Ca2ZrTaO6 in Fm-3m by HSEsol+SOC -> average DOS within approximately ±0.2 eV of the Fermi level 0.171 states/eV per atom
Pd2AgSn in P4/mmm, at the lattice parameters of Pd2CuSn by HSE06 hybrid DFT -> average DOS within approximately ±0.2 eV of the Fermi level 0.377 states/eV per atom, ⟨vF⟩ 7.265 10⁵ m/s, GH 58.29 GPa, Hill-averaged Young's modulus 160.0 GPa, c11 260.1 GPa, c12 172.7 GPa
hexagonal USi2, biaxially strained by +2% in the (10-10) plane by WC -> average DOS within approximately ±0.2 eV of the Fermi level 1.809 states/eV per atom, ⟨vF⟩ 1.730 10⁵ m/s, spin polarization near EF 44.86 %, maximum spin magnetic moment on a single atom 1.320 μB
Ta5W2 in C2/m, biaxially strained by -0.5% in the (001) plane by r²SCAN+SOC -> average DOS within approximately ±0.2 eV of the Fermi level 0.891 states/eV per atom